Simulation summary

Task: estimate the GGA-PBEsol result for KMgSb [P4/nmm] (remark: doubtful).
Answer: hole conductivity effective mass (directional harmonic mean) 0.512 m0

Q: What does GGA-PBE give for RbNaHI [P4mm] (uniaxial strain ∥ [001]: +2%)?
A: The static ε_r is 8.2.

Task: estimate the GW (G₀W₀@PBE) result for GaAs.
Answer: calculated electronic band gap 0.57 eV
Measurements on GaAs (F-43m) find a band gap of 1.43 eV (bulk).

Task: estimate the HSE06@PBE result for InAl3N4 [P3m1] (-3.6% uniaxial strain along [0001]).
Answer: calculated minimum direct band gap 2.890 eV

Q: What does DFT-LDA give for Ga5Al3N3As5 [P3m1]?
A: The formation enthalpy is -0.33 eV per atom.

Task: estimate the PET-MAD-S 1.6+D3(BJ) (machine-learned potential) result for LiCaAlF6 [P-31c].
Answer: formation enthalpy -3.91 eV per atom

Q: What does DFT-LDA give for Cs4PF [Pmn21] ((001) biaxial strain, ε = +1.5%)?
A: The DOS near E_F (about ±0.4 eV) is 0.352 states/eV per atom.

Q: What does DFT-LDA give for W5Mo3 [R32] (remark: doubtful)?
A: The DOS near E_F (about ±0.2 eV) is 0.482 states/eV per atom.